Calculated properties

- Pt8In (I4/mmm), (100) surface, 12.6 Å film: r2SCAN meta-GGA D(E) averaged from about 0.2 eV below to about 0.2 eV above E_F 1.131 states/eV per atom
- Zr2Sc6O (C2/m), (100) surface plane, 11.6 Å film: r2SCAN meta-GGA D(E) averaged from about 0.2 eV below to about 0.2 eV above E_F 1.041 states/eV per atom
- Sn2RuLa5, thin (010)-oriented layer, about 12 Å thick (on the ordered crystal's own axes): r2SCAN meta-GGA D(E) averaged from about 0.2 eV below to about 0.2 eV above E_F 0.896 states/eV per atom
- ZrS (zirconium monosulfide), thin (100)-oriented layer, about 9 Å thick, with Te for the outermost S: r2SCAN meta-GGA D(E) averaged from about 0.2 eV below to about 0.2 eV above E_F 0.682 states/eV per atom
- ZnRhY (P-62m), (10-10) surface plane, 12.2 Å film: MS-PBEl (remark: doubtful) D(E) averaged from about 0.2 eV below to about 0.2 eV above E_F 0.386 states/eV per atom
- Sn2Rh (I4/mcm), (101) surface plane, 6.4 Å film: BEEF-vdW D(E) averaged from about 0.2 eV below to about 0.2 eV above E_F 0.514 states/eV per atom
- RhZrAs (P-62m), (10-10) surface plane, 5.7 Å film: HSEsol (remark: doubtful: the cells may differ in a second way, such as a distortion that only some of them made, so their differences needn't come from the stated change) D(E) averaged from about 0.2 eV below to about 0.2 eV above E_F 0.620 states/eV per atom
- CrMoW (P4/nmm), (100) surface plane, 7.6 Å film: r2SCAN meta-GGA D(E) averaged from about 0.2 eV below to about 0.2 eV above E_F 0.830 states/eV per atom
- Al6MnSi2 (P-62m), (10-10) surface plane, 11.8 Å film: BEEF-vdW (remark: doubtful) D(E) averaged from about 0.2 eV below to about 0.2 eV above E_F 0.456 states/eV per atom
- Mo3WNb (I4mm): r2SCAN meta-GGA D(E) averaged from about 0.2 eV below to about 0.2 eV above E_F 0.426 states/eV per atom
- AuSn5Sb4 (I4/mmm), (100) surface, 6.4 Å film: SG4 (remark: doubtful) D(E) averaged from about 0.2 eV below to about 0.2 eV above E_F 0.483 states/eV per atom
- Zn4Sc5La (P4/mmm): BEEF-vdW D(E) averaged from about 0.2 eV below to about 0.2 eV above E_F 1.123 states/eV per atom
- NiCo3 (Pm-3m), (111) surface plane, 6.0 Å film: mBEEF (remark: doubtful) D(E) averaged from about 0.2 eV below to about 0.2 eV above E_F 0.734 states/eV per atom, near-E_F spin polarization -77.55 %
- Au2EuGe2 (I4/mmm): DFT (PBEsol) (remark: doubtful) D(E) averaged from about 0.2 eV below to about 0.2 eV above E_F 1.129 states/eV per atom
- TaW2Mo2 (R-3m), (0001) surface, 9.1 Å film: vdW-DF-cx D(E) averaged from about 0.2 eV below to about 0.2 eV above E_F 0.878 states/eV per atom
- RhScAs (P-62m): HSE06 hybrid DFT D(E) averaged from about 0.2 eV below to about 0.2 eV above E_F 0.486 states/eV per atom
- W4TaTi (Cmmm), (100) surface plane, 6.7 Å film: HSE06 hybrid DFT D(E) averaged from about 0.2 eV below to about 0.2 eV above E_F 0.883 states/eV per atom
- PdTaF6 (C2/m): r2SCAN+D3(BJ) D(E) averaged from about 0.2 eV below to about 0.2 eV above E_F 0.584 states/eV per atom
- InPt2Y2 (P4/mbm), (100) surface plane, 15.4 Å film: HSE06 hybrid DFT (remark: doubtful) D(E) averaged from about 0.2 eV below to about 0.2 eV above E_F 0.460 states/eV per atom
- CaIr2In7 (I4/mmm): HSE06 hybrid DFT D(E) averaged from about 0.2 eV below to about 0.2 eV above E_F 0.461 states/eV per atom
- HfTiCu (P4/nmm): MS0 D(E) averaged from about 0.2 eV below to about 0.2 eV above E_F 0.518 states/eV per atom
- CuNi3Co6 (Amm2), (110) surface plane, 7.6 Å film: HSEsol (remark: doubtful: the run may have ended in a false, metastable or unconverged electronic or spin state) D(E) averaged from about 0.2 eV below to about 0.2 eV above E_F 0.179 states/eV per atom, near-E_F spin polarization -13.51 %, largest atomic spin magnetic moment 2.288 μ_B
- MoW2Ta (Fm-3m), (110) surface plane, 9.0 Å film: HSE06 hybrid DFT (remark: doubtful) D(E) averaged from about 0.2 eV below to about 0.2 eV above E_F 0.527 states/eV per atom
- Y2Au2Bi (P4/mbm), (100) surface, 11.8 Å film: r2SCAN meta-GGA (remark: doubtful) D(E) averaged from about 0.2 eV below to about 0.2 eV above E_F 0.630 states/eV per atom
- LaGa3Al (I4mm), (100) surface, 6.7 Å film: DFT-LDA (remark: doubtful) D(E) averaged from about 0.2 eV below to about 0.2 eV above E_F 0.459 states/eV per atom
- Sn3Ni (P63/m), (0001) surface plane, 7.9 Å film: DFT (PBEsol) (remark: doubtful) D(E) averaged from about 0.2 eV below to about 0.2 eV above E_F 0.562 states/eV per atom
- ordered W0.625Mo0.375 (R32): optB88-vdW (remark: doubtful) D(E) averaged from about 0.2 eV below to about 0.2 eV above E_F 0.417 states/eV per atom
- SnCo3Ta2 (P63/mmc), (10-10) surface plane, 8.6 Å film: HSE06 hybrid DFT D(E) averaged from about 0.2 eV below to about 0.2 eV above E_F 0.625 states/eV per atom
- Sc3In2Se6 (C2/m), (010) surface, 5.8 Å film: HSEsol D(E) averaged from about 0.2 eV below to about 0.2 eV above E_F 0.666 states/eV per atom
- Zn2LaMg2 (I4/mmm), (100) surface plane, 6.5 Å film: rMS-RPBEl D(E) averaged from about 0.2 eV below to about 0.2 eV above E_F 0.808 states/eV per atom
- Ga3Rh2RuSc3 (P-62m), (10-10) surface plane, 12.6 Å film: r2SCAN+SOC D(E) averaged from about 0.2 eV below to about 0.2 eV above E_F 0.584 states/eV per atom
- AgAuCaSr (F-43m), (110) surface plane, 10.5 Å film: rVV10 (remark: doubtful) D(E) averaged from about 0.2 eV below to about 0.2 eV above E_F 0.779 states/eV per atom